{"formula": "Zn2AgCu3Ge2Se8", "sg": "#5", "xc": "PBE0", "remark": "doubtful: it includes the strain energy of another functional's geometry", "mixing energy relative to Ag2ZnGeSe4 and Cu2ZnGeSe4 in the I-42m structure [meV atom⁻¹]": 7.610}
{"formula": "CuAg3Zn2Ge2Se8", "sg": "C2", "xc": "PBEsol", "mixing energy relative to Ag2ZnGeSe4 and Cu2ZnGeSe4 in the I-42m structure [meV atom⁻¹]": 5.937}